According to r2SCAN meta-GGA, monoclinic Nb6C5 (C2/m) has an elastic stiffness constant C46 of 26.6 GPa.